| Formula | System | Functional | Remark | Enthalpy relative to the separated reactants at 298 K [kJ mol⁻¹] |
|---|---|---|---|---|
| intermediate in the gas-phase ligand-exchange reaction Al(CH3)2Cl + BH3 → AlH(CH3)Cl + BH2CH3 | singlet, both breaking and forming bonds present | ωB97M-V//ωB97X-D3(BJ) | not checked against measurements | -118.8 |
| pre-reaction complex of the gas-phase protolysis ScCl3 + HCOOH → Sc(HCOO)Cl2 + HCl | calculated as a singlet | r2SCAN-D4//ωB97X-D3(BJ) | not checked against measurements | -154.2 |
| the product complex of the gas-phase abstraction TiCl4 + H → TiCl3 + HCl | doublet | r2SCAN-D4//ωB97X-D3(BJ) | not checked against measurements | -56.1 |
| precursor complex for gas-phase conversion of MoOF4 and Si(OCH3)(OSiH3)3 into MoO(CH3O)F3 and SiF(OSiH3)3 | singlet; second reactant: a molecular model of a methoxy group; surface modeled: silica | PBE0-D3(BJ)//ωB97X-D3(BJ) | not checked against measurements | -68.8 |
| reactant complex of the gas-phase oxidative addition MoCp(CO)(NO) + SiH2Cl2 → Mo(SiH2Cl)CpCl(CO)(NO) | calculated as a singlet | PW6B95-D3(BJ)//ωB97X-D3(BJ) (ωB97X-V for some structures) | not checked against measurements | -172.2 |
| the reactant complex of the gas-phase protolysis Al(CH3CH(CH3)O)(CH3)2 + HCl → Al(CH3)2Cl + CH3CH(CH3)OH | singlet | r2SCAN-D4//ωB97X-D3(BJ) | not checked against measurements | -37.2 |
| product complex for the gas-phase abstraction reaction MoF5 + CH3 → MoF4 + CH3F | spin triplet | PBE0-D3(BJ)//ωB97X-D3(BJ) | not checked against measurements | -121.8 |
| intermediate in the gas-phase ligand-exchange reaction MoO2Br2 + AlH(CH3)2 → MoH(O)2Br + Al(CH3)2Br | singlet, both breaking and forming bonds present | PBE0-D3(BJ)//ωB97X-D3(BJ) | not checked against measurements | -103.8 |
| intermediate in the gas-phase ligand-exchange reaction HfCl4 + AlH3 → HfHCl3 + AlH2Cl | singlet, both breaking and forming bonds present | r2SCAN-D4//ωB97X-D3(BJ) | not checked against measurements | -105.0 |
| intermediate of the gas-phase oxidative addition NbCp(CO)3 + H2 → NbH2Cp(CO)3 | singlet, both breaking and forming bonds present | ωB97M-V//ωB97X-D3(BJ) | not checked against measurements | -75.8 |
| MoI4···NH3 precursor complex on the gas-phase oxidative-addition pathway to MoH(NH2)I4 | spin triplet | r2SCAN-D4//ωB97X-D3(BJ) | not checked against measurements | -83.8 |
| pre-reactive complex of MoOF4 and SiH3OH leading to Mo(OSiH3)(OH)F4 in the gas phase | singlet; second reactant: a molecular model of a lone silanol, in its smallest model; surface modeled: silica | PW6B95-D3(BJ)//ωB97X-D3(BJ) | not checked against measurements | -61.4 |
| product complex of the gas-phase protolysis Ni(CH2CHCH2)Cp + HCl → NiCpCl + CH3CHCH2 | calculated as a singlet | ωB97M-V//ωB97X-D3(BJ) | not checked against measurements | -96.3 |
| encounter complex for gas-phase conversion of TaBr5 and AlH(CH3)2 into TaHBr4 and Al(CH3)2Br by ligand exchange | calculated as a singlet | PW6B95-D3(BJ)//ωB97X-D3(BJ) | not checked against measurements | -78.0 |
| the reactant complex of the gas-phase reaction Si(CH3)3(NHSi(CH3)3) + Si(O)(OSiH3)3 → Si(CH2)(CH3)2(NHSi(CH3)3) + Si(OH)(OSiH3)3 | doublet; second reactant: a molecular model of a non-bridging oxygen, which is an Si-O radical; surface modeled: silica | PBE0-D3(BJ)//ωB97X-D3(BJ) | not checked against measurements | -71.1 |
| product-side complex on the gas-phase ligand-exchange pathway from SiF4 + Al(C2H5)3 to SiF3CH2CH3 + Al(C2H5)2F | calculated as a singlet | PW6B95-D3(BJ)//ωB97X-D3(BJ) | not checked against measurements | -123.5 |
| intermediate in the gas-phase ligand-exchange reaction YCl3 + AlH3 → YHCl2 + AlH2Cl | singlet, both breaking and forming bonds present | ωB97M-V//ωB97X-D3(BJ) | not checked against measurements | -146.1 |
| initial complex formed between Al(CH3)2Cl and SiF2 in the gas phase en route to the insertion product Al(SiClF2)(CH3)2 | calculated as a singlet | PW6B95-D3(BJ)//ωB97X-D3(BJ) | not checked against measurements | -82.7 |
| the product complex of the gas-phase ligand exchange Ni(CH2CHCH2)Cp + SiH3N(CH3)2 → Ni(N(CH3)2)Cp + SiH3CH2CHCH2 | singlet | PBE0-D3(BJ)//ωB97X-D3(BJ) | not checked against measurements | 52.1 |
| intermediate in the gas-phase ligand-exchange reaction TaI5 + BH3 → TaHI4 + BH2I | singlet, both breaking and forming bonds present | ωB97M-V//ωB97X-D3(BJ) | not checked against measurements | -80.7 |
| an intermediate of the gas-phase ligand exchange TiI4 + BCl3 → TiClI3 + BCl2I | singlet, with both the old and the new bonds | PBE0-D3(BJ)//ωB97X-D3(BJ) | not checked against measurements | 27.6 |
| the product complex of the gas-phase reaction Al(CH3)3 + SiH(NH2)3 → AlH(CH3)2 + Si(CH3)(NH2)3 | singlet; second reactant: a molecular model of a hydride on nitride; surface modeled: silicon nitride | r2SCAN-D4//ωB97X-D3(BJ) | not checked against measurements | -119.4 |
| encounter complex for gas-phase conversion of WF6 and AlI3 into WF5I and AlFI2 by ligand exchange | calculated as a singlet | PBE0-D3(BJ)//ωB97X-D3(BJ) | not checked against measurements | -24.3 |
| reactant complex of the gas-phase ligand exchange WH2Cp2 + AlCl3 → WH2CpCl + AlCpCl2 | calculated as a singlet | PBE0-D3(BJ)//ωB97X-D3(BJ) | not checked against measurements | -155.7 |